Simulation summary

## Sr2Fe3O3Se2 (Pbam), Sb substituting for Se, 1 in 8
WC results
density of states within about 0.4 eV of the Fermi energy: 0.544 states/eV per atom
spin polarization near EF: -56.66 %
total magnetic moment per cell: 45.84 μ_B
largest atomic spin magnetic moment: 3.466 μ_B